First-principles data

Formula & Symmetry & Case & Theory & Remark & Result \\
\hline
WHfTe$_{4}$ & - & freestanding sheet, on the lattice of WMoTe4 & r²SCAN & - & density of states within about 0.2 eV of the Fermi level 0.464 states/eV per atom \\
KNO$_{3}$ phase IV & Pnma, #62 & +3% biaxial strain in the (001) plane, other dimensions held & PET-OMAD-S (machine-learned potential) & - & energy relative to the unstrained cell 3.036 meV/atom; mean in-plane stress, positive in tension 0.946 GPa \\
Na$_{3}$VO$_{4}$ & I$\bar{4}$2m, #121 & +0.8% biaxial strain in the (001) plane & PBE & without LO-TO splitting & highest zone-center phonon frequency 801 cm⁻¹ \\
TaP & P-6m2 & -0.75% biaxial strain in the (11-20) plane & r²SCAN & - & strain normal to the (11-20) plane 0.642 % \\